Calculated properties

* third transition state in the aqueous cleavage of the Si-Sb bond of SiF3-SbH2 (a cluster model of antimony-doped silicon) by HF, 3 further explicit waters, etchant at 1 mol/L, associative path; at this point: Si-Sb breaks and 2 H transfers: ωB97M-V/SMD//B3LYP-D4 Si–Sb(leaving group) Wiberg bond index 0.65, net atomic charge of the silicon centre from intrinsic atomic orbitals 1.80 e, intrinsic atomic orbital (IAO) charge of the departing antimony 0.23 e